Computed values

Ca3ZnO4 (Pm-3m) by DFT-LDA (remark: doubtful: the cell and its end members may not have kept one structure) => CaO–ZnO mixing energy (Fm3̄m endmembers as reference) 77.29 meV per atom